[r²SCAN+rVV10//rev-vdW-DF2] the reaction SiF2CH3* → SiFCH3* + F* on Ru(0001) (remark: not checked against measurements): reaction energy E_rxn, non-interacting separate adsorbates = 0.71 eV
[HSE06-D3(BJ)//r²SCAN+rVV10] amorphous HfO₂ with 6.7 OH per 100 Å² of surface, reaction Hf(NMe2)4 → Hf(NMe2)3* + NMe2* (Hf(NMe2)4 = tetrakis(dimethylamido)hafnium), 1.19 nm² supercell (remark: not checked against measurements; one patch of a glass that a learned potential made): reaction energy from the separated reactants to the adsorbed products = -1.33 eV
[rev-vdW-DF2//r²SCAN+rVV10] amorphous SiO₂ functionalized with Si-CH₃ at 4.1 groups per nm², etch step (*O)3Si(CH3) + HF(g) + H2O(g) → (*O)3SiF + CH4(g) + H2O(g) (HF replacing CH3, with H2O as the proton's relay), Si site, reactant r(Si-O) = 1.61, 1.64, 1.66 Å and r(Si-C) = 1.84 Å, rupture of the 1.84 Å bond, A_cell = 1.45 nm² (remark: not checked against measurements; may include the release of crowding strain; one patch of a glass that a learned potential made; one site of one small amorphous model): reaction energy ΔEr (free reactants → free products) = -1.55 eV, reaction energy before product desorption (relative to isolated reactants) = -2.01 eV, E(both gaseous products desorbed) − E(both adsorbed) = 0.46 eV
[optB88-vdW//rev-vdW-DF2] CHCHCHCHC* → CCHCHCHC* + H* on Ir(211) (remark: not checked against measurements): reaction energy E_rxn, non-interacting separate adsorbates = -0.19 eV
[RPBE//rev-vdW-DF2] RhCl(CO)₂* + Si* → Rh(CO)₂* + SiCl* on Rh(111) (remark: this method puts whole depositions too far uphill): reaction energy E_rxn, non-interacting separate adsorbates = -0.58 eV
[r²SCAN+rVV10] pristine TiN(100), reaction MoOF4 → MoOF4* (between the inhibitors) at a full inhibitor layer of butanethiol (bound by BuSH → C4H9S* + ½ H2; 5.6 per nm²), less one molecule per cell,, 1.78 nm² supercell (remark: not checked against measurements; other bonds change too; the reference layer relaxed to a lower form): reaction energy from the separated reactants to the adsorbed products = -2.17 eV
[rev-vdW-DF2] reaction Mo((CH3)3CN)* → Mo(CH3C(CH2)(CH3)N)* + H* on Mo(321) (remark: this method puts whole depositions too far uphill): reaction energy E_rxn, non-interacting separate adsorbates = -0.47 eV
[rev-vdW-DF2] CCHCH(O)CH₂CC* → CCCH₂CH(O)CC* + H* on W(110) (remark: not checked against measurements): reaction energy E_rxn, non-interacting separate adsorbates = -0.20 eV
[RPBE//rev-vdW-DF2] surface decomposition of SiH₄* to SiH₃* + H* on the Si termination of Mo₃Si(110) (remark: not checked against measurements): reaction energy E_rxn, non-interacting separate adsorbates = 0.23 eV
[optB88-vdW//r²SCAN+rVV10] Cu (111), bare, reaction [C6H5S]* + HfCl4 → Cl* + [C6H5S]HfCl3 at a full inhibitor layer of benzenethiol (bound by PhSH → C6H5S* + ½ H2; 5.4 per nm²), 1.48 nm² supercell (remark: not checked against measurements): reaction energy from the separated reactants to the adsorbed products = 0.20 eV, net reaction energy with reactants and products at infinite separation = 0.97 eV
[rev-vdW-DF2] decomposition SiClF₃* → SiF₃* + Cl* over Si-terminated PtSi(011), indexed with b < a < c (remark: not checked against measurements): reaction energy E_rxn, non-interacting separate adsorbates = -1.30 eV
[r²SCAN on r²SCAN+rVV10 geometries] amorphous Si₄₀O₇₀ cell representing SiOₓ at x = 1.75, reaction Si-O + H2O → Si-OH + H-O of one molecule with one Si-O bond, one typical bond, r = 1.62 Å, θ(Si–O–Si) = 127°, nearest neighbors of attacked Si: 4 O, of leaving O: 2 Si (remark: the same calculation in r2SCAN+rVV10 missed its lab check on reaction energies; the glass is a bond-switching model): reaction energy relative to the gas-phase molecule and the pristine glass (negative = exothermic) = 0.74 eV
[rev-vdW-DF2] the reaction SiClN(C(CH3)(NCH3))(CH3)* → Me-amd* + SiCl* on Ni/Si-terminated NiSi(111), Me-amd: N,N'-dimethylacetamidinate (remark: not checked against measurements): reaction energy E_rxn, non-interacting separate adsorbates = -0.79 eV
[HSE06-D3(BJ)//r²SCAN+rVV10] Si(100)-(2×1), with one H on each dimer atom, etch step (*Ge)(*Si)(*SiH)SiH + F2(g) → (*Ge)(*SiH)SiHF + *SiF (F2 breaking the Si-Si back bond; Ge in place of one of the site's Si neighbours), 1.18 nm² cell (remark: not checked against measurements): ΔE from the separated reactants to the product = -6.73 eV
[r²SCAN+rVV10//rev-vdW-DF2] CHC(a) → CH(a) + C(a) on RuSi(110) (CsCl prototype, Ru/Si termination) (remark: not checked against measurements): reaction energy E_rxn, non-interacting separate adsorbates = 0.46 eV
[optB88-vdW//r²SCAN+rVV10] bare TiSi₂ (C54) (001), reaction [C5H7O2]* + Ru(tmm)(CO)3 → [C5H7O2]Ru(tmm)(CO)2* + CO (Ru(tmm)(CO)3 = tricarbonyl(trimethylenemethane)ruthenium) at a full inhibitor layer of acetylacetone (enol) (bound by Hacac → C5H7O2* + H*; 2.6 per nm²), less one molecule per cell,, 1.57 nm² supercell (remark: not checked against measurements; the slab has a lower form): reaction energy from the separated reactants to the adsorbed products = -0.84 eV
[RPBE//rev-vdW-DF2] reaction Mo((CH3)3CN)(N(CH3)2)* → Mo(N(CH3)2)* + (CH3)3CN* on Si-terminated Mo5Si3(110) (remark: this method puts whole depositions too far uphill; a ligand is bound by another atom than usual): reaction energy E_rxn, non-interacting separate adsorbates = -0.70 eV